DFT results

crystal  symmetry  case  functional  Bader charge of Be [e]  magnetic moment of Be [μB]  relaxation volume [Å³]  shortest Be-Si distance [Å]  shortest Be-Mo distance [Å]
tetragonal molybdenum disilicide (MoSi2)  I4/mmm  Be_{i}  r2SCAN meta-GGA  1.35  0  9.3  2.02  2.50